At the r2SCAN+rVV10 level, one CO2 molecule in a-SiOCN (11 at.% H, Si40O40N18C10H14 supercell) (at the minimum-energy site of one simulation cell, centre 2.66 Å from the closest atom of the guest-free glass, closest contact O···H = 2.09 Å) (remark: not checked against measurements; the glass is a bond-switching model; for the intact gas, which may also react with the glass) shows a binding energy of the dissolved species in the host (free gas as zero, negative if bound) of -0.50 eV and an E_sol(with ZPE) − E_sol(without ZPE) of 0.03 eV.
According to RPBE on r2SCAN geometries, Al_Ru in Ru (elemental ruthenium) (P6_3/mmc, no. 194) (remark: not checked against measurements) has a solution energy of Al relative to bulk Al of -0.71 eV.
At the r2SCAN on r2SCAN+rVV10 geometries level, one He atom in porous organosilicate glass (SiCOH) with two methyl groups to three Si (modelled as Si27C18O45H54) (at one cell's lowest site, centred 2.83 Å from the nearest atom of the undisturbed glass, closest contact He to H 2.83 Å) (remark: not checked against measurements; the glass is a bond-switching model) shows a binding energy of the dissolved species in the host (free gas as zero, negative if bound) of 0.01 eV.
At the optB86b-vdW on r2SCAN geometries level, Ru_B in ZrB2 (zirconium boride) (P6/mmm, no. 191) (remark: not checked against measurements; may not be converged with the cell's size) shows a Ru impurity formation energy, referenced to bulk Ru and bulk B of 5.76 eV.
At the RPBE on r2SCAN geometries level, Au_Sc in Al3Sc (scandium trialuminide) (Pm-3m, no. 221) (remark: not checked against measurements) shows an Au impurity formation energy, referenced to bulk Au and bulk Sc of 2.19 eV.
At the r2SCAN on r2SCAN+rVV10 geometries level, one Ne atom in Al2O3 in the amorphous state (at the minimum-energy site of one simulation cell, centre 2.34 Å from the closest atom of the guest-free glass, closest contact Ne···Al = 2.38 Å) (remark: not checked against measurements; a learned potential made the glass) shows a binding energy of the dissolved species in the host (free gas as zero, negative if bound) of 0.52 eV.
According to r2SCAN+rVV10, one N2 molecule in Si30C10O55H30 model of organosilicate glass (SiCOH) with a methyl-to-silicon ratio of 1:3 (at the minimum-energy site of one simulation cell, centre 2.51 Å from the closest atom of the guest-free glass, closest contact N···H = 2.62 Å) (remark: not checked against measurements; the glass is a bond-switching model; a structure isn't fully relaxed) has a binding energy of the dissolved species in the host (free gas as zero, negative if bound) of -0.23 eV and an E_sol(with ZPE) − E_sol(without ZPE) of 0.02 eV.
According to r2SCAN+rVV10, one H2O molecule in amorphous SiC:H dielectric whose H atomic fraction is 42% (represented by Si40C44H60) (deepest energy well in a single cell, centered 2.45 Å from the closest atom of the undisturbed matrix, with a closest H–H contact of 1.74 Å) (remark: not checked against measurements; the glass is a bond-switching model) has a binding energy of the dissolved species in the host (free gas as zero, negative if bound) of -0.42 eV and an E_sol(with ZPE) − E_sol(without ZPE) of 0.08 eV.
At the PBEsol on r2SCAN geometries level, an Sb atom inserted into amorphous SiO2 (charge +3, Fermi level at the gap centre, ⟨lowest-energy site⟩ averaged over the simulation cells) (remark: not checked against measurements; a learned potential made the glass) shows a solution energy referenced to bulk Sb of 7.05 eV and a dissolution energy with respect to a free Sb atom of 3.95 eV.
At the RPBE on rescaled r2SCAN geometries level, F_i in Mo3Si (trimolybdenum silicide) (Pm-3n, no. 223) (energetically most favorable site, F supplied by HF precursor, H2 given off) (remark: not checked against measurements) shows an E_sol (no ZPE) of 5.09 eV and a dissolution energy with r2SCAN zero-point correction of 5.06 eV.
At the r2SCAN+rVV10 on rescaled r2SCAN geometries level, H trapped at a vacancy of N in V2N (P-31m) (the lowest of the inequivalent N sites, H next to 6 V, including the vacancy's formation, H taken from H2 gas, removed N referred to the pure element) (remark: not checked against measurements) shows an E_sol (no ZPE) of 3.07 eV and a dissolution energy with r2SCAN zero-point correction of 3.12 eV.
According to rev-vdW-DF2 on r2SCAN+rVV10 geometries, one CO2 molecule in hydrogenated amorphous silicon carbon nitride (SiCN:H) with 39 at.% H (model composition Si36N22C28H54) (at the minimum-energy site of one simulation cell, centre 2.84 Å from the closest atom of the guest-free glass, closest contact O···H = 2.66 Å) (remark: not checked against measurements; the glass is a bond-switching model; for the intact gas, which may also react with the glass) has a binding energy of the dissolved species in the host (free gas as zero, negative if bound) of -0.41 eV.
According to PBEsol on r2SCAN geometries, Cu_i in TiTaN2 (I4_1/amd, no. 141) (chemically ordered alloy) (remark: not checked against measurements) has a solution energy of Cu relative to bulk Cu of 7.65 eV.
According to r2SCAN+rVV10 on r2SCAN geometries, an Al atom inserted into amorphous SiO2 (charge +1, Fermi level at the gap centre, ⟨lowest-energy site⟩ averaged over the simulation cells) (remark: not checked against measurements; a learned potential made the glass) has a solution energy referenced to bulk Al of 0.49 eV and a dissolution energy with respect to a free Al atom of -3.24 eV.
At the PBEsol on r2SCAN geometries level, an Ru atom inserted into amorphous InGaZnO4 (charge +4, Fermi level at the gap centre, ⟨lowest-energy site⟩ averaged over the simulation cells) (remark: not checked against measurements; a learned potential made the glass) shows a solution energy referenced to bulk Ru of -0.69 eV and a dissolution energy with respect to a free Ru atom of -8.45 eV.
According to r2SCAN+rVV10, one H2O molecule in amorphous silicon nitride with excess silicon and 13 at.% incorporated H (SiN:H, simulated as Si52N56H16) (deepest energy well in a single cell, centered 1.98 Å from the closest atom of the undisturbed matrix, with a closest H–H contact of 1.79 Å) (remark: not checked against measurements; the glass is a bond-switching model; for the intact gas, which may also react with the glass) has a binding energy of the dissolved species in the host (free gas as zero, negative if bound) of -0.33 eV and an E_sol(with ZPE) − E_sol(without ZPE) of 0.11 eV.
According to PBEsol on rescaled r2SCAN geometries, the V_Si–P complex in TiSi2 (titanium disilicide) (Fddd, no. 70) (5 Ti and 9 Si around P, counting Si vacancy formation relative to pure Si, P supplied by PH3 with loss of H2) (remark: not checked against measurements) has an E_sol (no ZPE) of -0.55 eV and a dissolution energy with r2SCAN zero-point correction of -0.74 eV.
At the rev-vdW-DF2 on r2SCAN+rVV10 geometries level, one Ar atom in fluorosilicate glass (SiOF) with 7% F (modelled as Si36F8O68) (at one cell's lowest site, centred 3.35 Å from the nearest atom of the undisturbed glass, closest contact Ar to O 3.36 Å) (remark: not checked against measurements; the glass is a bond-switching model) shows a binding energy of the dissolved species in the host (free gas as zero, negative if bound) of -0.24 eV.
According to r2SCAN+rVV10, one Ar atom in SiN:H (amorphous, H content 20 at.%, model Si44N62H26) (at the minimum-energy site of one simulation cell, centre 2.05 Å from the closest atom of the guest-free glass, closest contact Ar···H = 2.28 Å) (remark: not checked against measurements; the glass is a bond-switching model) has a binding energy of the dissolved species in the host (free gas as zero, negative if bound) of 0.42 eV and an E_sol(with ZPE) − E_sol(without ZPE) of 0.02 eV.
At the r2SCAN meta-GGA level, an Li atom inserted into amorphous Al2O3 (charge +1, Fermi level at the gap centre, ⟨lowest-energy site⟩ averaged over the simulation cells) (remark: not checked against measurements; a learned potential made the glass) shows a solution energy referenced to bulk Li of -2.13 eV and a dissolution energy with respect to a free Li atom of -3.70 eV.
At the DD-PBE0 on r2SCAN geometries level, an Mo atom inserted into amorphous Zr2Al2O7 (charge +4, Fermi level at the gap centre, ⟨lowest-energy site⟩ averaged over the simulation cells) (remark: not checked against measurements; a learned potential made the glass) shows a dissolution energy with respect to a free Mo atom of -5.15 eV.
At the PBEsol on rescaled r2SCAN geometries level, O_i in Ir (iridium) (Fm-3m, no. 225) (most stable position, O coordination: 4 Ir, O source: O2(g)) (remark: the same calculation in r2SCAN missed its lab check on heats of solution) shows an E_sol (no ZPE) of 2.39 eV and a dissolution energy with r2SCAN zero-point correction of 2.46 eV.
According to r2SCAN meta-GGA, an Si atom inserted into amorphous W4N (atom relaxed after insertion at the largest voids, unweighted mean over sites) (remark: not checked against measurements; a learned potential made the glass) has a solution energy referenced to bulk Si of 0.40 eV.
According to r2SCAN meta-GGA, an Cu atom inserted into amorphous W50Si20N30 (atom relaxed after insertion at the largest voids, unweighted mean over sites) (remark: not checked against measurements; a learned potential made the glass; the glass settled further at some sites) has a solution energy referenced to bulk Cu of 0.69 eV.